Simulation summary

Crystal & Functional & Remark & Result \\
\hline
face-centered cubic platinum (100)/monoclinic AlGa3N4 (010) [wurtzite (11-20)] junction & r²SCAN+rVV10 & - & shortest distance across 2.09 Å; interface dipole 0.986 eV \\
rhombohedral antimony telluride (0001) covered by monoclinic yttrium tantalate (010) & r²SCAN+rVV10 with HSE06 band edges & - & valence offset (film less substrate) -3.36 eV; conduction offset (film less substrate) 2.06 eV \\
tetragonal InGaSb2 (100) [zincblende (110)]/rutile-type cobalt(II) fluoride (100) junction & r²SCAN+rVV10 & - & work of separation 0.676 J/m²; shortest distance across 2.03 Å; interface dipole -0.601 eV \\
hexagonal close-packed osmium (0001)/tetragonal AlInAs2 (100) [zincblende (110)] junction, coincidence cell 2 & r²SCAN+rVV10 & this method failed a lab check: work of separation & work of separation 2.94 J/m² \\
bilayer with tin monosulfide on top of SiH & r²SCAN+rVV10 & - & binding energy 10.0 meV/Å²; spacing 2.71 Å; interface dipole 0.0547 eV \\
CsCl-type TiTc (111)/hexagonal tungsten carbide (11-20) junction, coincidence cell 4 & r²SCAN+rVV10 & - & work of separation 5.17 J/m²; shortest distance across 1.97 Å; contact potential -0.545 eV \\
D019 trititanium aluminide (10-10)/cubic hafnium nitride (100) junction & r²SCAN+rVV10 & - & work of separation 3.18 J/m²; shortest distance across 2.18 Å; contact potential 1.52 eV \\
PbFI on WSe2 & r²SCAN+rVV10 & - & binding energy 12.8 meV/Å²; spacing 3.69 Å; interface dipole -0.0744 eV \\
hexagonal tungsten disulfide (0001) covered by hexagonal molybdenum disulfide (0001) & r²SCAN+rVV10 with HSE06 band edges & - & valence offset (film less substrate) -0.232 eV; conduction offset (film less substrate) -0.290 eV \\
cubic strontium oxide (100)/zinc-blende boron nitride (110) junction, coincidence cell 2 & r²SCAN+rVV10 & - & work of separation 1.14 J/m²; shortest distance across 1.44 Å; interface dipole -2.38 eV \\
titanium dioxide (100) (P42/mnm) covered by hexagonal molybdenum ditelluride (0001) & r²SCAN+rVV10 with HSE06 band edges & - & valence offset (film less substrate) 2.73 eV; conduction offset (film less substrate) 0.565 eV \\
titanium monosilicide–AlGaSb2 (001) interface & r²SCAN with HSE06 band edges & this method failed a lab check: a barrier's change between two contacts on one III–V crystal; this method failed a lab check: a barrier's change between two nitrides or other such compounds on Si or Ge & electron barrier 0.456 eV; hole barrier 0.392 eV \\